Calculated properties

[r2SCAN+SOC] Si11C (Pmm2), As substituting for Si (site 5 of 7), 1 in 44: computed electronic gap between occupied and empty levels = 0.000 eV
[DFT-r2SCAN] MgPd2As (Pnma), (001) surface, 14.0 Å film: E_surf = 1.00 J/m2
[r2SCAN+rVV10] BiTe₂ (C2/m): formation energy = -0.17 eV per atom
[DFT-PBEsol] YTi2Co2 (I4/mmm), (100) surface, 16.4 Å film: electronic DOS in a window of about ±0.2 eV centered on the Fermi energy = 1.015 states/eV per atom
[DFT-HSE06] As₂CoO₆ (P-31m), (11-20) face, 4.8 Å film (remark: not the ground state): nearest-neighbor distance averaged over all atoms = 1.755 Å, slab thickness d between the centres of the outermost atoms = 4.214 Å, minimum nearest-neighbour distance = 1.670 Å
[r2SCAN-L] Pd₅SiY (P4/mmm), neutral Si_Pd (11-fold site), 28-atom cell: electronic DOS in a window of about ±0.4 eV centered on the Fermi energy = 0.301 states/eV per atom
[MACE-MPA-0 (machine-learned potential)] CoCu₃ (C2/m): frequency of the lowest Γ-point optical mode (negative values denote imaginary frequencies) = 107.4 1/cm
[TM] Pb₄S₂Se₃Sn (Cm), (010) face, 8.5 Å film: E_vac − E_CBM = 3.31 eV
[HISS] CdCu₂S₃SeSi (Cm), (010) face, 11.6 Å film: ionization potential (IP) = 6.81 eV
[r2SCAN+D3(BJ)] ClHK₂O (P2₁/m), (100) face, 12.1 Å film: E_surf = 0.31 J/m2
[DFT-PBEsol] L10 NiPt, Ir_Pt, 1 in 16: unit cell dimension a = 2.680 Å, c = 3.563 Å, doped-site bond distance d_avg, averaged over the 12 nearest neighbours = 2.607 Å, relative variation of the volume per atom = -0.363 %
[DFT-HSE06] CuFePt (Imm2): net magnetization = 1.23 μB/atom
[DFT-HSE06] AgScSrTe₃ (P2₁/m): computed maximum gap around the Fermi energy = 1.062 eV, computed electronic gap between occupied and empty levels = 1.062 eV
[r2SCAN+SOC] AsFe₂PSr (I4mm), Ga_As, 1 in 5: electronic DOS in a window of about ±0.4 eV centered on the Fermi energy = 0.675 states/eV per atom
[DFT-r2SCAN] Hf₃P (Cmcm), neutral v_Hf (10-fold site), 24-atom cell, Hf-rich: defect formation energy = 3.01 eV
[BEEF-vdW] BaRh₂Zn (R3m), neutral Hᵢ, 32-atom cell, from the pure elements (remark: doubtful: it includes the strain energy of another functional's geometry): defect formation energy = -0.19 eV